rutile GeO<sub>2</sub>, iron substitutional on germanium, most favourable atomic arrangement for each defect charge
functional: r²SCAN
remark: not checked against measurements
(0/-1) level relative to the valence band maximum: 1.26 eV
pressure coefficient of the (0/-1) transition level relative to the valence band maximum: 40 meV/GPa
pressure coefficient of E<sub>C</sub> − ε(0/-1): 11 meV/GPa

cubic SrTiO3 [Pm-3m], Gd on Sr's site
functional: DD-RSH-CAM
remark: this method missed its lab check; 4f levels left out
(+1/0) level relative to the valence band maximum: 3.94 eV
(+1/0) level's depth below the conduction band minimum: 0.33 eV

ordered GeSe<sub>0.25</sub>S<sub>0.75</sub> [P-1, triclinic], interstitial lithium, alloy with an ordered atomic arrangement
functional: DD-RSH-CAM + a hydrogenic model with r2SCAN's band mass
remark: a lower state may be missing; this method missed its lab check
(+1/0) level relative to the valence band maximum: 1.54 eV
(+1/0) level's depth below the conduction band minimum: 0.03 eV

4H-SiC [P6<sub>3</sub>mc, hexagonal], complex formed by a vanadium substitutional on silicon and a chlorine substitutional on carbon, on the quasi-cubic site of C and the quasi-cubic site of Si, net spin 2 μB at charge +2 and 3 μB at charge +1
functional: HSE06
remark: the spin is unsure
(+2/+1) level relative to the valence band maximum: 2.24 eV
(+2/+1) level's depth below the conduction band minimum: 0.90 eV

ordered Hf<sub>0.5</sub>Zr<sub>0.5</sub>O<sub>2</sub> [Pc, monoclinic], complex formed by an yttrium substitutional on hafnium and a carbon substitutional on oxygen, ordered alloy, lowest-energy configuration for each charge state
functional: r²SCAN
remark: the pair may not be bound; its two charges lie on unlike sites or axes; not checked against measurements
(-1/-2) level relative to the valence band maximum: 2.56 eV
pressure coefficient of the (-1/-2) transition level relative to the valence band maximum: 18 meV/GPa
pressure coefficient of E<sub>C</sub> − ε(-1/-2): -5 meV/GPa

rutile SnO<sub>2</sub> [P4<sub>2</sub>/mnm, tetragonal], molybdenum substitutional on tin, most favourable atomic arrangement for each defect charge
functional: HSE06
remark: not checked against measurements
(+1/0) level relative to the valence band maximum: 2.68 eV
pressure coefficient of the (+1/0) transition level relative to the valence band maximum: 16 meV/GPa
pressure coefficient of E<sub>C</sub> − ε(+1/0): 39 meV/GPa

β-Si<sub>3</sub>N<sub>4</sub>, technetium substitutional on silicon, total magnetic moment 1 μB for q = 0 and 0 μB for q = -1
functional: HSE06
(0/-1) level relative to the valence band maximum: 3.10 eV
(0/-1) level's depth below the conduction band minimum: 2.67 eV

ordered Ga<sub>0.125</sub>Al<sub>0.875</sub>N [Cm, monoclinic], carbon substitutional on aluminum, chemically ordered alloy, 4b site, 4 N neighbors, mean bond length 1.89 Å
functional: HSE06
remark: a charge may not be stable; the host's gap may be too narrow; this method missed its lab check
(-1/-3) level relative to the valence band maximum: 5.03 eV
(-1/-3) level's depth below the conduction band minimum: 0.19 eV

Aurivillius-phase SrBi2Ta2O9 [Cmc21], Ir on Ta's site
functional: G₀W₀@r2SCAN + r2SCAN relaxation energies
remark: spin-orbit coupling matters here, and is left out; less sure for a partly filled d or f shell; the host's gap is unsure; not converged with the cell's size; not checked against measurements
(-1/-2) level relative to the valence band maximum: 2.47 eV

cubic Sc2O3 [Ia-3], interstitial W
functional: G₀W₀@r2SCAN + r2SCAN relaxation energies
remark: a lower state may be missing; spin-orbit coupling matters here, and is left out; less sure for a partly filled d or f shell; the host's gap may be too narrow; not converged with the cell's size; not checked against measurements
(+1/0) level relative to the valence band maximum: 4.42 eV

corundum (Al<sub>2</sub>O<sub>3</sub>), nitrogen substitutional on oxygen, total magnetic moment 0 μB for q = +3 and 1 μB for q = +2
functional: DD-r2SCAN
remark: it has rearranged away from the named sites
(+3/+2) level relative to the valence band maximum: 1.81 eV
(+3/+2) level's depth below the conduction band minimum: 8.34 eV

fluorite CaF<sub>2</sub>, yttrium substitutional on calcium, net magnetization 1 μB (q = 0), 0 μB (q = -1), metastable geometry for q = 0
functional: r²SCAN
remark: one charge is never the lowest (negative U); this method missed its lab check
(0/-1) level relative to the valence band maximum: 7.33 eV
(0/-1) level's depth below the conduction band minimum: 0.70 eV

ferroelectric orthorhombic HfO<sub>2</sub>, complex formed by an yttrium substitutional on hafnium and a tantalum substitutional on hafnium, most favourable atomic arrangement for each defect charge
functional: HSE06
remark: not checked against measurements
(+1/0) level relative to the valence band maximum: 0.45 eV
pressure coefficient of the (+1/0) transition level relative to the valence band maximum: -4 meV/GPa
pressure coefficient of E<sub>C</sub> − ε(+1/0): 12 meV/GPa

InAlP2 [P-4m2], interstitial Li
functional: DD-RSH-CAM + a hydrogenic model with r2SCAN's band mass
remark: a lower state may be missing; this method missed its lab check
(+1/0) level relative to the valence band maximum: 2.33 eV
(+1/0) level's depth below the conduction band minimum: 0.05 eV

GaAl3P4 [P-43m], vanadium (V, which isn't a vacancy) on Ga's site, an ordered alloy
functional: HSE06
remark: less sure for a partly filled d or f shell; this method missed its lab check
(0/-1) level relative to the valence band maximum: 1.88 eV
(0/-1) level's depth below the conduction band minimum: 0.43 eV

alpha-GeTe, interstitial gold
functional: DD-RSH-CAM
remark: a lower state may be missing; spin-orbit coupling matters here, and is left out; less sure for a partly filled d or f shell; this method missed its lab check
(+1/-1) level relative to the valence band maximum: 0.35 eV
(+1/-1) level's depth below the conduction band minimum: 0.19 eV